Crystal & Space group & Method & Nearest neighbours (Co–B) [Å] & Nearest neighbours (Rh–B) [Å] & Nearest neighbours (Ir–B) [Å] & Nearest neighbours (Ca–B) [Å] \\
\hline
Ca2CoRh2Ir2B4 & Fmmm, #69 & DFT (r2SCAN) & 2.02 & 2.14 & 2.18 & 2.97 \\